{"formula": "the aqueous cleavage of the Si-C bond of Si(OSiH3)2(OH)-CH3 (a cluster model of a low-k organosilicate) by acid hydrolysis with H3O⁺", "case": "3 further explicit waters, etchant at 1 mol/L, dissociative path", "xc": "B3LYP-D4/C-PCM", "remark": "this method missed its lab check; probably too high, as the hydronium must stay beside the bond", "Gibbs free energy at 25 °C of the upper point relative to the lower point (points taken from the ωB97M-V barrier) [kJ mol⁻¹]": 190.6}
{"formula": "Zr-N scission by HF2⁻ at an oxidized Zr nitride surface (aqueous, cluster model Zr(OH)3-NH2)", "case": "3 additional explicit water molecules, 1 M etchant, pathway in which the metal first binds the incoming group", "xc": "B3LYP-D4/C-PCM", "remark": "this method missed its lab check; the metal has fewer neighbors than in many solids, so may react far more easily than its film; the metal may hold too few waters; ωB97M-V's barriers on metals are below measured ones", "Gibbs free energy at 25 °C of the upper point relative to the lower point (points taken from the ωB97M-V barrier) [kJ mol⁻¹]": 49.8}
{"formula": "Si–H bond-breaking reaction of SiHF2-H with water in the aqueous phase", "case": "3 additional explicit water molecules, pure water, associative mechanism", "xc": "B3LYP-D4/C-PCM", "remark": "this method missed its lab check", "Gibbs free energy at 25 °C of the upper point relative to the lower point (points taken from the ωB97M-V barrier) [kJ mol⁻¹]": 69.7}
{"formula": "aqueous cleavage of the Si-O bond of Si(CH3)(OH)2-OSiH3 (a cluster model of a low-k organosilicate) by HO2⁻ (keeping its O-O bond)", "case": "3 extra explicit H2O, [etchant] = 1 M, associative pathway", "xc": "B3LYP-D4/C-PCM", "remark": "this method missed its lab check", "Gibbs free energy at 25 °C of the upper point relative to the lower point (points taken from the ωB97M-V barrier) [kJ mol⁻¹]": 76.5}
{"formula": "aqueous cleavage of the Si-O bond of Si(OSiH3)2(CH3)-OSiH3 (a cluster model of a low-k organosilicate) by water (helped by H2PO4⁻)", "case": "3 extra explicit H2O, [etchant] = 1 M, associative pathway", "xc": "B3LYP-D4/C-PCM", "remark": "this method missed its lab check", "Gibbs free energy at 25 °C of the upper point relative to the lower point (points taken from the ωB97M-V barrier) [kJ mol⁻¹]": 84.8}
{"formula": "reaction of Ge(OH)3-H with F⁻ in water that breaks the Ge–H bond", "case": "3 extra explicit H2O, [etchant] = 1 M, associative pathway", "xc": "B3LYP-D4/C-PCM", "remark": "this method missed its lab check; ωB97M-V's barriers for Ge and SiGe are far above those from measured etch rates", "Gibbs free energy at 25 °C of the upper point relative to the lower point (points taken from the ωB97M-V barrier) [kJ mol⁻¹]": 153.4}
{"formula": "the aqueous cleavage of the In-N bond of In(OH)2(H2O)-NHIn(OH)2(H2O) (a cluster model of InN) by HF with H3O⁺", "case": "3 further explicit waters, etchant at 1 mol/L, its parts already together, a path on which the metal first binds the new group", "xc": "B3LYP-D4/C-PCM", "remark": "this method missed its lab check; the metal has fewer neighbors than in many solids, so may react far more easily than its film; the metal may hold too few waters; ωB97M-V's barriers on metals are below measured ones; forms with a further bridge, which can be much lower, were left out", "Gibbs free energy at 25 °C of the upper point relative to the lower point (points taken from the ωB97M-V barrier) [kJ mol⁻¹]": 68.7}
{"formula": "solution-phase oxidation by HO2⁻ of the Si–Sn linkage in SiF3–SnH3 (a cluster mimicking SiGeSn, with water as solvent)", "case": "3 additional explicit water molecules, 1 M etchant, stepwise oxidation", "xc": "B3LYP-D4/C-PCM", "remark": "this method missed its lab check; B3LYP-D4 and ωB97M-V disagree, so the saddle may be misplaced", "Gibbs free energy at 25 °C of the upper point relative to the lower point (points taken from the ωB97M-V barrier) [kJ mol⁻¹]": 13.1}
{"formula": "Si(SiH3)F2-SiH3 + 2 HF (aqueous Si–Si cleavage, Si cluster model)", "case": "explicit solvation by 3 extra waters, 1 molar etchant in preassociated form, associative channel", "xc": "B3LYP-D4/C-PCM", "remark": "this method missed its lab check", "Gibbs free energy at 25 °C of the upper point relative to the lower point (points taken from the ωB97M-V barrier) [kJ mol⁻¹]": 114.1}
{"formula": "the aqueous cleavage of the Si-Si bond of Si(SiH3)(CH3)(OH)-SiH3 (a cluster model of silicon with carbon) by OH⁻", "case": "3 further explicit waters, etchant at 1 mol/L, associative path", "xc": "B3LYP-D4/C-PCM", "remark": "this method missed its lab check; B3LYP-D4 and ωB97M-V disagree, so the saddle may be misplaced", "Gibbs free energy at 25 °C of the upper point relative to the lower point (points taken from the ωB97M-V barrier) [kJ mol⁻¹]": 87.9}
{"formula": "the aqueous cleavage of the Si-Ge bond of SiH2F-GeH3 (a cluster model of SiGe) by OH⁻", "case": "3 further explicit waters, etchant at 1 mol/L, associative path", "xc": "B3LYP-D4/C-PCM", "remark": "this method missed its lab check; rough, as its top isn't a saddle; ωB97M-V's barriers for Ge and SiGe are far above those from measured etch rates", "Gibbs free energy at 25 °C of the upper point relative to the lower point (points taken from the ωB97M-V barrier) [kJ mol⁻¹]": 35.9}
{"formula": "aqueous cleavage of the Ti-N bond of Ti(OOH)(OH)2-NHTi(OH)3 (a cluster model of titanium nitride in peroxide) by HF2⁻", "case": "3 additional explicit water molecules, 1 M etchant, pathway in which the metal first binds the incoming group", "xc": "B3LYP-D4/C-PCM", "remark": "this method missed its lab check; the metal has fewer neighbors than in many solids, so may react far more easily than its film; the metal may hold too few waters; ωB97M-V's barriers on metals are below measured ones; forms with a further bridge, which can be much lower, were left out", "Gibbs free energy at 25 °C of the upper point relative to the lower point (points taken from the ωB97M-V barrier) [kJ mol⁻¹]": 26.0}
{"formula": "Si–Cl bond cleavage in SiCl2(OH)-Cl by HF in aqueous solution", "case": "3 extra explicit H2O, [etchant] = 1 M, associative pathway", "xc": "B3LYP-D4/C-PCM", "remark": "this method missed its lab check", "Gibbs free energy at 25 °C of the upper point relative to the lower point (points taken from the ωB97M-V barrier) [kJ mol⁻¹]": 51.6}
{"formula": "splitting of the silicon model compound SiH2(OH)-Si(SiH3)3 at the Si-Si bond by the OH⁻ anion in water", "case": "3 extra explicit H2O, [etchant] = 1 M, associative pathway", "xc": "B3LYP-D4/C-PCM", "remark": "this method missed its lab check", "Gibbs free energy at 25 °C of the upper point relative to the lower point (points taken from the ωB97M-V barrier) [kJ mol⁻¹]": 66.7}
{"formula": "oxidation by aqueous Cl2 of the Si–Si bond in silicon modeled as a Si(OH)3–SiH3 cluster", "case": "oxidation in a single elementary step, 1 molar etchant, 3 more waters included explicitly", "xc": "B3LYP-D4/C-PCM", "remark": "this method missed its lab check", "Gibbs free energy at 25 °C of the upper point relative to the lower point (points taken from the ωB97M-V barrier) [kJ mol⁻¹]": 62.7}
{"formula": "Ge–Si bond cleavage in GeHF2-SiH3 (a cluster model of SiGe) by HF2⁻ in aqueous solution", "case": "3 extra explicit H2O, [etchant] = 1 M, associative pathway", "xc": "B3LYP-D4/C-PCM", "remark": "this method missed its lab check; B3LYP-D4 and ωB97M-V disagree, so the saddle may be misplaced; ωB97M-V's barriers for Ge and SiGe are far above those from measured etch rates", "Gibbs free energy at 25 °C of the upper point relative to the lower point (points taken from the ωB97M-V barrier) [kJ mol⁻¹]": 179.3}
{"formula": "the aqueous cleavage of the Si-N bond of Si(NH2)3-N(SiH3)2 (a cluster model of silicon nitride) by HF with H3PO4", "case": "3 further explicit waters, etchant at 1 mol/L, its parts already together, associative path", "xc": "B3LYP-D4/C-PCM", "remark": "this method missed its lab check; probably overstates the barrier, as another protonated group would leave first; ωB97M-V's Si-N barriers are far below those from measured etch rates", "Gibbs free energy at 25 °C of the upper point relative to the lower point (points taken from the ωB97M-V barrier) [kJ mol⁻¹]": 119.6}
{"formula": "cleavage of the Si–H bond in the SiH2(GeH3)–H cluster model of SiGe by HF2⁻ in aqueous solution", "case": "3 extra explicit H2O, [etchant] = 1 M, associative pathway", "xc": "B3LYP-D4/C-PCM", "remark": "this method missed its lab check", "Gibbs free energy at 25 °C of the upper point relative to the lower point (points taken from the ωB97M-V barrier) [kJ mol⁻¹]": 90.1}
{"formula": "aqueous-phase scission of the silicon–oxygen bond in Si(OH)3-OSiH3 (a molecular model for SiO2) by the F⁻ ion", "case": "2 extra explicit H2O, [etchant] = 1 M, associative pathway", "xc": "B3LYP-D4/C-PCM", "remark": "this method missed its lab check", "Gibbs free energy at 25 °C of the upper point relative to the lower point (points taken from the ωB97M-V barrier) [kJ mol⁻¹]": 66.8}
{"formula": "aqueous cleavage of the Si-H bond of Si(SiH3)(NH2)(OH)-H (a cluster model of silicon with nitrogen) by HF", "case": "3 extra explicit H2O, [etchant] = 1 M, associative pathway", "xc": "B3LYP-D4/C-PCM", "remark": "this method missed its lab check; probably overstates the barrier, as another protonated group would leave first", "Gibbs free energy at 25 °C of the upper point relative to the lower point (points taken from the ωB97M-V barrier) [kJ mol⁻¹]": 108.8}
{"formula": "aqueous cleavage of the Si-Si bond of Si(OSiH3)2(SiH3)-SiH3 (a cluster model of silicon under its native oxide) by water", "case": "microsolvated by 3 additional waters, in pure water, direct adduct-free channel", "xc": "B3LYP-D4/C-PCM", "remark": "this method missed its lab check", "Gibbs free energy at 25 °C of the upper point relative to the lower point (points taken from the ωB97M-V barrier) [kJ mol⁻¹]": 108.5}
{"formula": "aqueous-phase scission of the Si-C linkage by H3PO4 in the SiF3-CH3 cluster representing a low-κ SiCOH dielectric", "case": "3 extra explicit H2O, [etchant] = 1 M, associative pathway", "xc": "B3LYP-D4/C-PCM", "remark": "this method missed its lab check", "Gibbs free energy at 25 °C of the upper point relative to the lower point (points taken from the ωB97M-V barrier) [kJ mol⁻¹]": 165.2}
{"formula": "the aqueous cleavage of the Si-N bond of Si(NHSiH3)(NH2)2-NH2 (a cluster model of silicon nitride) by water (helped by H3PO4)", "case": "3 further explicit waters, etchant at 1 mol/L, associative path", "xc": "B3LYP-D4/C-PCM", "remark": "this method missed its lab check; ωB97M-V's Si-N barriers are far below those from measured etch rates", "Gibbs free energy at 25 °C of the upper point relative to the lower point (points taken from the ωB97M-V barrier) [kJ mol⁻¹]": 14.2}
{"formula": "the aqueous cleavage of the Si-N bond of Si(NH2)F2-NH2 (a cluster model of silicon nitride) by F⁻", "case": "3 further explicit waters, etchant at 1 mol/L, associative path", "xc": "B3LYP-D4/C-PCM", "remark": "this method missed its lab check; ωB97M-V's Si-N barriers are far below those from measured etch rates", "Gibbs free energy at 25 °C of the upper point relative to the lower point (points taken from the ωB97M-V barrier) [kJ mol⁻¹]": 54.6}
{"formula": "Si–C bond cleavage by aqueous OH⁻ in the low-k organosilicate cluster model Si(OSiH3)3-CH3", "case": "3 extra explicit H2O, [etchant] = 1 M, associative pathway", "xc": "B3LYP-D4/C-PCM", "remark": "this method missed its lab check; B3LYP-D4 and ωB97M-V disagree, so the saddle may be misplaced", "Gibbs free energy at 25 °C of the upper point relative to the lower point (points taken from the ωB97M-V barrier) [kJ mol⁻¹]": 164.4}